First-principles data

RPBE//r2SCAN+rVV10 gives the reaction SiCl2(g) + H* → SiHCl2* (insertion in a surface bond) at a surface Si atom on H-covered Si(001)-2×1, strained by −3.0% in its plane (2.22 nm² cell) (remark: not checked against measurements) a reactant adsorption energy (negative if bound) of 0.39 eV and an E(product) − E(separated reactants) of -1.05 eV.